Relaxed structures from a DFT study of the gas-phase ligand exchange Rh(acac)(cod) + AlI3 → Rh(cod)I + Al(acac)I2; acac: acetylacetonate, cod: 1,5-cyclooctadiene

They can include metastable forms and fragments. Learned potentials proposed many of the starting structures.

The products' complex (1 Al, 13 C, 19 H, 3 I, 2 O and 1 Rh atoms, singlet), relaxed in ωB97X-D3(BJ):
39
pbc="F F F"
Rh 1.267 -0.579 0.894
C -3.423 -3.906 -1.367
H -3.906 -4.022 -2.346
H -2.672 -4.7 -1.227
H -4.168 -4.015 -0.565
C -2.739 -2.579 -1.218
O -2.204 -2.371 -0.073
C -2.702 -1.662 -2.277
H -3.183 -1.93 -3.217
C -2.086 -0.407 -2.172
C -2.072 0.545 -3.333
H -1.029 0.657 -3.671
H -2.42 1.532 -2.995
H -2.688 0.195 -4.17
O -1.493 0.01 -1.117
C 2.564 0.83 -0.115
H 3.056 0.224 -0.883
C 1.241 1.194 -0.357
H 0.805 0.87 -1.305
C 0.484 2.299 0.342
H -0.584 2.151 0.128
H 0.76 3.271 -0.107
C 0.689 2.324 1.864
H -0.203 2.766 2.332
H 1.538 2.966 2.141
C 0.89 0.94 2.455
H 0.046 0.542 3.022
C 2.118 0.327 2.663
H 2.142 -0.486 3.396
C 3.474 0.859 2.254
H 3.853 1.548 3.03
H 4.172 0.006 2.238
C 3.476 1.536 0.874
H 3.184 2.592 0.957
H 4.502 1.535 0.475
Al -1.174 -0.958 0.413
I 1.043 -2.091 -1.204
I -2.667 0.421 1.922
I 0.109 -2.436 2.32

An intermediate (1 Al, 13 C, 19 H, 3 I, 2 O and 1 Rh atoms, singlet), relaxed in ωB97X-D3(BJ):
39
pbc="F F F"
Rh -0.704 0.846 0.301
C 0.315 0.997 -4.023
H -0.416 0.636 -4.764
H 1.317 0.734 -4.395
H 0.219 2.085 -3.919
C 0.04 0.318 -2.703
O -0.448 1.013 -1.794
C 0.361 -1.09 -2.618
H 0.981 -1.497 -3.418
C -0.148 -1.976 -1.707
C 0.175 -3.441 -1.75
H -0.753 -4 -1.952
H 0.919 -3.683 -2.52
H 0.541 -3.758 -0.762
O -0.968 -1.617 -0.744
C 1.351 0.499 0.608
H 1.691 -0.034 -0.287
C 1.112 1.88 0.473
H 1.288 2.316 -0.517
C 1.073 2.884 1.606
H 2.098 3.129 1.938
H 0.645 3.815 1.204
C 0.21 2.394 2.777
H 0.816 1.843 3.512
H -0.206 3.258 3.318
C -0.933 1.509 2.294
H -1.933 1.95 2.368
C -0.868 0.106 2.247
H -1.818 -0.436 2.309
C 0.345 -0.742 2.565
H 0.143 -1.747 2.162
H 0.453 -0.863 3.659
C 1.634 -0.191 1.935
H 2.344 -1.015 1.769
H 2.141 0.51 2.616
Al -2.71 -1.725 -0.523
I -3.208 -3.098 1.477
I -3.377 0.705 -0.098
I -3.722 -2.515 -2.644

An intermediate (1 Al, 13 C, 19 H, 3 I, 2 O and 1 Rh atoms, singlet), relaxed in ωB97X-D3(BJ):
39
pbc="F F F"
Rh -0.477 0.402 0.286
C -0.115 1.315 -4
H -0.926 0.93 -4.641
H 0.832 1.16 -4.539
H -0.277 2.384 -3.811
C -0.12 0.547 -2.705
O -0.493 1.145 -1.68
C 0.307 -0.839 -2.758
H 0.864 -1.147 -3.644
C -0.044 -1.812 -1.871
C 0.359 -3.246 -2.031
H -0.548 -3.862 -2.141
H 1.01 -3.399 -2.9
H 0.873 -3.576 -1.114
O -0.798 -1.571 -0.8
C 1.218 1.557 0.626
H 1.666 1.786 -0.348
C 0.029 2.27 0.96
H -0.332 2.99 0.215
C -0.461 2.528 2.371
H 0.128 3.33 2.852
H -1.493 2.904 2.292
C -0.459 1.25 3.225
H 0.482 1.152 3.788
H -1.257 1.306 3.979
C -0.671 0.004 2.376
H -1.629 -0.507 2.507
C 0.366 -0.762 1.828
H 0.113 -1.799 1.576
C 1.849 -0.477 1.957
H 2.371 -1.114 1.226
H 2.209 -0.79 2.955
C 2.178 0.992 1.667
H 3.212 1.077 1.3
H 2.133 1.598 2.584
Al -2.536 -1.91 -0.498
I -2.661 -3.469 1.422
I -3.375 0.381 0.111
I -3.527 -2.726 -2.62

An intermediate (1 Al, 13 C, 19 H, 3 I, 2 O and 1 Rh atoms, singlet), relaxed in ωB97X-D3(BJ):
39
pbc="F F F"
Rh -0.764 0.805 0.256
C 0.609 1.105 -3.961
H -0.047 0.732 -4.764
H 1.646 0.891 -4.258
H 0.458 2.186 -3.844
C 0.258 0.387 -2.68
O -0.338 1.04 -1.804
C 0.639 -1.006 -2.591
H 1.346 -1.366 -3.339
C 0.094 -1.934 -1.745
C 0.49 -3.381 -1.784
H -0.389 -3.977 -2.079
H 1.311 -3.572 -2.488
H 0.78 -3.703 -0.772
O -0.826 -1.635 -0.855
C 1.271 0.553 0.731
H 1.714 0.065 -0.146
C 0.972 1.924 0.611
H 1.209 2.398 -0.348
C 0.784 2.889 1.763
H 1.764 3.176 2.188
H 0.343 3.809 1.349
C -0.148 2.321 2.841
H 0.422 1.778 3.61
H -0.652 3.146 3.367
C -1.197 1.397 2.238
H -2.222 1.785 2.236
C -1.056 0 2.16
H -1.979 -0.59 2.123
C 0.168 -0.796 2.561
H 0.053 -1.797 2.119
H 0.189 -0.942 3.657
C 1.476 -0.164 2.058
H 2.237 -0.948 1.931
H 1.888 0.538 2.799
Al -2.576 -1.82 -0.809
I -3.385 0.565 -0.381
I -3.338 -2.58 -3.043
I -3.203 -3.276 1.093

An intermediate (1 Al, 13 C, 19 H, 3 I, 2 O and 1 Rh atoms, singlet), relaxed in ωB97X-D3(BJ):
39
pbc="F F F"
Rh -0.512 0.303 0.361
C -0.457 1.859 -3.75
H 0.474 1.896 -4.336
H -0.727 2.863 -3.398
H -1.25 1.479 -4.415
C -0.314 0.916 -2.584
O -0.702 1.313 -1.471
C 0.262 -0.388 -2.857
H 0.808 -0.497 -3.795
C 0.061 -1.513 -2.116
C 0.613 -2.852 -2.5
H -0.224 -3.546 -2.677
H 1.239 -2.799 -3.4
H 1.2 -3.251 -1.658
O -0.665 -1.52 -0.999
C -0.566 -0.399 2.38
H -1.467 -1.012 2.47
C 0.507 -0.976 1.692
H 0.339 -1.987 1.302
C 1.963 -0.569 1.807
H 2.399 -0.98 2.736
H 2.504 -1.044 0.974
C 2.142 0.951 1.717
H 2.09 1.419 2.712
H 3.144 1.186 1.327
C 1.084 1.559 0.803
H 1.461 1.967 -0.142
C -0.148 2.098 1.279
H -0.61 2.877 0.658
C -0.59 2.109 2.729
H -1.655 2.389 2.742
H -0.054 2.891 3.298
C -0.426 0.731 3.391
H -1.187 0.603 4.175
H 0.547 0.649 3.898
Al -2.341 -2.091 -0.701
I -3.334 -2.699 -2.891
I -3.39 -0.021 0.268
I -2.217 -3.914 0.97
